According to r2SCAN+rVV10, a film of W(110) [Im-3m] on TeO2(101) [P41212] has a shortest interatomic distance across the interface of 1.97 angstrom and an interface dipole potential of 0.277 eV. At the r2SCAN+rVV10 level, a film of WC(11-20) [P-6m2] on CaCO3(0001) [R-3c] shows a shortest interatomic distance across the interface of 2.06 angstrom and an interface dipole potential of 0.779 eV. According to r2SCAN+rVV10, a film of Pd(100) [Fm-3m] on SrO(100) [Fm-3m] has a shortest interatomic distance across the interface of 2.32 angstrom and an interface dipole potential of 2.71 eV. According to r2SCAN+rVV10, P63/mmc InSe(0001) on Fd-3m Si(111) has a shortest interatomic distance across the interface of 2.31 angstrom. According to r2SCAN+rVV10, a film of Co(111) [Fm-3m] on ZnS(111)A [F-43m], coincidence cell 2 has a shortest interatomic distance across the interface of 2.11 angstrom and an interface dipole potential of -0.532 eV. According to r2SCAN+rVV10, a film of Au(111) [Fm-3m] on IrF3(0001) [R-3c] has a shortest interatomic distance across the interface of 2.55 angstrom. According to r2SCAN+rVV10, P6/mmm ScB2(0001) on 4H SiC(0001)B, fit 3 has a shortest interatomic distance across the interface of 2.38 angstrom and an interface dipole potential of -1.34 eV. At the r2SCAN+rVV10 level, R-3c Zr3O(10-11) on Pbca ZnAs(001) shows a shortest interatomic distance across the interface of 2.53 angstrom and an interface dipole potential of -1.15 eV. According to r2SCAN+rVV10, a film of PtTe(0001) [R-3m] on MgI2(0001) [P-3m1] has a shortest interatomic distance across the interface of 4.05 angstrom and an interface dipole potential of 0.364 eV. At the r2SCAN+rVV10 level, a film of TmIn3(111) [Pm-3m] on AlN(0001)A [P63mc], coincidence cell 2 shows a shortest interatomic distance across the interface of 2.20 angstrom and an interface dipole potential of 1.25 eV. According to r2SCAN+rVV10, Pmc21 AlInN2(100) [wurtzite (11-20)] on P-4m2 Si3Ge(110) [diamond structure (100)] has a shortest interatomic distance across the interface of 1.74 angstrom and an interface dipole potential of -0.861 eV. At the r2SCAN+rVV10 level, a film of W(110) [Im-3m] on BN(110) [F-43m] shows a shortest interatomic distance across the interface of 2.10 angstrom and an interface dipole potential of -0.304 eV. At the r2SCAN+rVV10 level, a film of V3Sn(110) [Pm-3n] on In2O3(110) [Ia-3] shows a shortest interatomic distance across the interface of 1.77 angstrom and an interface dipole potential of 0.103 eV. According to r2SCAN+rVV10, a film of ScPO4(100) [I41/amd] on Si(111) [Fd-3m] has a shortest interatomic distance across the interface of 1.83 angstrom. According to r2SCAN+rVV10, a film of YGe(010) [Cmcm] on MgBr2(0001) [P-3m1] has a shortest interatomic distance across the interface of 3.27 angstrom and an interface dipole potential of 0.291 eV. At the r2SCAN+rVV10 level, Fm-3m Pt(100) on Fm-3m KCl(100) shows a shortest interatomic distance across the interface of 2.49 angstrom and an interface dipole potential of 2.02 eV. According to r2SCAN+rVV10, a film of BaAg5(0001) [P6/mmm] on CaF2(111) [Fm-3m] has a shortest interatomic distance across the interface of 2.65 angstrom and an interface dipole potential of 0.570 eV. At the r2SCAN+rVV10 level, a film of Pt(100) [Fm-3m] on BaZrO3(100) [Pm-3m], coincidence cell 2 shows a shortest interatomic distance across the interface of 2.08 angstrom and an interface dipole potential of 1.95 eV. According to r2SCAN+rVV10, a film of Ru(10-11) [P63/mmc] on ScAlN2(110) [Pmc21] [wurtzite (10-10)] has a shortest interatomic distance across the interface of 2.01 angstrom and an interface dipole potential of 1.88 eV. At the r2SCAN+rVV10 level, Fm-3m RbCl(110) on Im-3 IrSb3(110) shows a shortest interatomic distance across the interface of 2.55 angstrom. At the r2SCAN+rVV10 level, a film of Fe(110) [Im-3m] on CsBr(110) [Pm-3m] shows a shortest interatomic distance across the interface of 2.94 angstrom and an interface dipole potential of 2.65 eV. According to r2SCAN+rVV10, a film of LaRh(010) [Cmcm] on Cs2ZrCl6(110) [Fm-3m] has a shortest interatomic distance across the interface of 2.49 angstrom and an interface dipole potential of -0.764 eV. At the r2SCAN+rVV10 level, Pm-3m MgAu(100) on Fm-3m MgO(100) shows a shortest interatomic distance across the interface of 2.59 angstrom and an interface dipole potential of 1.13 eV. At the r2SCAN+rVV10 level, a film of LaRh(010) [Cmcm] on AlInP2(001) [P-4m2] [zincblende (100)] shows a shortest interatomic distance across the interface of 2.47 angstrom and an interface dipole potential of -1.19 eV. At the r2SCAN+rVV10 level, Pnnm Zr2Se(010) on P-3m1 CaZn2As2(0001) shows a shortest interatomic distance across the interface of 2.60 angstrom and an interface dipole potential of -0.0340 eV. According to r2SCAN+rVV10, a film of Ti5Al2C3(0001) [R-3m] on AlGaN2(010) [Pmc21] [wurtzite (10-10)] has a shortest interatomic distance across the interface of 2.04 angstrom and an interface dipole potential of 0.788 eV. At the r2SCAN+rVV10 level, P42/mnm IrO2(100) on Fm-3m Li2Te(111), fit 3 shows a shortest interatomic distance across the interface of 1.73 angstrom and an interface dipole potential of 2.38 eV. At the r2SCAN+rVV10 level, Pm-3n Nb3Te(110) on R-3c Ga2O3(01-12) shows a shortest interatomic distance across the interface of 1.91 angstrom and an interface dipole potential of -1.07 eV. At the r2SCAN+rVV10 level, a film of IrO2(100) [P42/mnm] on BaZrO3(100) [Pm-3m], coincidence cell 2 shows a shortest interatomic distance across the interface of 1.93 angstrom and an interface dipole potential of 1.62 eV. According to r2SCAN+rVV10, Fm-3m Pt(111) on Fm-3m K2Te(111), fit 2 has a shortest interatomic distance across the interface of 2.76 angstrom and an interface dipole potential of 4.48 eV. At the r2SCAN+rVV10 level, Fm-3m PtIn2(111) on Fm-3m CaS(100) shows a shortest interatomic distance across the interface of 2.67 angstrom and an interface dipole potential of 1.14 eV. According to r2SCAN+rVV10, a film of Ta(110) [Im-3m] on ZnS(110) [F-43m] has a shortest interatomic distance across the interface of 2.47 angstrom and an interface dipole potential of 0.879 eV.